First-principles data

formula, symmetry, system, theory, remark, result
InAl2BN4, P-42m, +3.6% uniaxial deformation along [001], DD-PBE0, -, computed band gap E_g 3.46 eV
HfIrRhIn, I-4m2, -, MACE-MPA-0 (machine-learned potential), -, bulk elastic modulus 191 GPa
KNaMg2As2, P4mm, -, HSE06, -, computed minimum vertical band gap 1.703 eV
MoCuAl, P4/nmm, -, PBEsol, -, bulk resistivity at room temperature 24.3 μΩ cm
indium(III) oxide (In2O3), P63/mmc, -, LC-ωPBE+SOC, -, lowest q = 0 optical phonon frequency ν_opt (minus sign if imaginary) 71.01 cm⁻¹
Pb3ZnS3Se, P3m1, -, r2SCAN, -, "theoretical density 5.798 g/cm^3; average nearest-neighbour interatomic distance 2.623 angstrom; lattice constant a 3.974 angstrom; c-axis length 18.06 angstrom; ⟨d_NN⟩ (Pb site, 4-fold coordination) 2.934 angstrom"
CsK2TlCl4, P2/m, +1.6% biaxial strain in the (001) plane, HSE06, -, computed minimum vertical band gap 5.186 eV; energy relative to the unstrained structure 1.199 meV per atom; half-trace of the in-plane stress tensor (compression negative) 0.335 GPa
Sr2TlTaO6, C2/m, -, PBEsol, -, computed band gap E_g 2.11 eV
CoCuAl5, Cm, -, HISS+SOC, -, average DOS within approximately ±0.2 eV of the Fermi level 0.307 states/eV per atom
Ag3Sb11, Cm, -, PBEsol, -, m_e* 0.28 m_0
MgNbZn2, Fm-3m, -, PBEsol, -, lowest q = 0 optical phonon frequency ν_opt (minus sign if imaginary) 149.7 cm⁻¹; λ_e-ph 0.525; electron MFP at 300 K 2.886 nm
Ti2VSi3, Amm2, -1.6% biaxial strain in the (100) plane, r2SCAN, -, lowest q = 0 optical phonon frequency ν_opt (minus sign if imaginary) 168.5 cm⁻¹
AsN2F5, Immm, -, HSE06+D3(BJ), without LO-TO splitting, top zone-centre optical mode 2477 cm⁻¹
Ga3AlN3Sb, Amm2, -, MACE-MPA-0 (machine-learned potential), without LO-TO splitting, top zone-centre optical mode 424 cm⁻¹
Ir2Au, Fd-3m, in the unit cell of Ni2Au, HSE06, -, average DOS within approximately ±0.2 eV of the Fermi level 0.811 states/eV per atom
Y2SeH4, R-3m, -, MACE-MPA-0 (machine-learned potential), -, bulk elastic modulus 75 GPa
SrAg5, P6/mmm, +1.5% biaxial strain in the (11-20) plane, LAK, -, average DOS within approximately ±0.2 eV of the Fermi level 0.398 states/eV per atom
GaAl2B2P5, R3m, -, TPSS, doubtful: it includes the strain energy of another functional's geometry, formation enthalpy -0.26 eV/atom
MgSc2CSn, P4/mmm, -, SevenNet-0 (machine-learned potential), -, lowest q = 0 optical phonon frequency ν_opt (minus sign if imaginary) 97.44 cm⁻¹
BaSrCa2As2O, I4mm, -, PBEsol, -, m_e* 0.19 m_0
MnVCo6Si4, C2/m, -, r2SCAN, -, formation enthalpy -0.41 eV/atom
InSb3STe5, Cm, -, r2SCAN-L, -, m_e* 0.25 m_0
Pb4Cd2S3Se3, C2/m, -, PET-OMat-S (machine-learned potential), -, Voigt–Reuss–Hill shear modulus 21.42 GPa; VRH Young's modulus 56.49 GPa; Poisson's ratio (Hill) 0.319; polycrystalline longitudinal sound velocity 3.329 km/s; isotropic aggregate V_S 1.717 km/s; Debye temperature derived from elastic moduli 192.2 K
Au6SnSb, Fm-3m, -, r2SCAN, -, average DOS within approximately ±0.2 eV of the Fermi level 0.324 states/eV per atom